SmLa (space group R3̄m) / DFT-PBE / volume: 37.1 Å^3/atom